Calculated properties

1. NaHF₂ (sodium bifluoride) in I4/m, No. 87: GGA-PBE net magnetization 0.00 μ_B/atom
2. SrZnC₂O₆ in R-3, No. 148: HSE net magnetization 0.00 μ_B/atom
3. Sr4ZnTiOs2O12 in P-1: r²SCAN net magnetization 0.00 μ_B/atom
4. PbTi₂C in P6₃/mmc, No. 194: r²SCAN net magnetization 0.00 μ_B/atom
5. TaCoTe in P4/nmm, No. 129: r2SCAN+rVV10 (remark: the magnetic order is undecided) net magnetization 0.15 μ_B/atom
6. HfYF₇ in Cmcm, No. 63: r²SCAN net magnetization 0.00 μ_B/atom
7. ReTaB in P-62m, No. 189: GGA-PBE net magnetization 0.00 μ_B/atom
8. NiCo₄La in P-6m2, No. 187: r²SCAN net magnetization 1.09 μ_B/atom
9. ordered GaSb₀.₅As₀.₅ in I-42d, No. 122: r²SCAN net magnetization 0.00 μ_B/atom
10. Tl4BaTe3 in I4/mcm: r2SCAN+rVV10 net magnetization 0.00 μ_B/atom
11. Tc₂LaKO₆ in Cmcm, No. 63: r²SCAN net magnetization 0.00 μ_B/atom
12. Co₂F₇ in C222₁, No. 20: r2SCAN+U net magnetization 0.00 μ_B/atom